DFT results

a single Pd adatom on Ru(0001), with a full layer of H in fcc hollows by r2SCAN+rVV10 -> adatom–H bond length (shortest) at the most stable site 1.92 Å, adatom z coordinate at its ground-state site, with the clean surface's topmost atom at z = 0 1.17 Å, QTAIM (Bader) charge at the minimum-energy site 0.07 e, abs(m_s) of the adatom from Hirshfeld partitioning, lowest-energy adsorption site 0.00 Bohr magnetons
a single Ge adatom on 4H-SiC(0001), with one H on each top Si atom by r2SCAN+rVV10 (remark: the adatom is metastable, as it's lower once it enters or rearranges the surface; it has partly or wholly broken a bond of the surface) -> adatom–H bond length (shortest) at the most stable site 1.58 Å, adatom z coordinate at its ground-state site, with the clean surface's topmost atom at z = 0 1.05 Å, QTAIM (Bader) charge at the minimum-energy site 0.47 e, abs(m_s) of the adatom from Hirshfeld partitioning, lowest-energy adsorption site 0.00 Bohr magnetons